Simulation summary

antiferrodistortive SrTiO3, point defect Pd_Ti, charge -2, spin 1, about Ci symmetry, nucleus: Pd with 6 O at 2.12 Å, part of the defect and with the most spin
functional: PBEsol on HSE06 geometries
remark: transition-metal guests' couplings missed their lab check; some of the distortion may be the host's own; the orbital term is left out, and may be large
Pd-105 anisotropic hf coupling b (A_parallel = a_iso + 2b): -1.14 MHz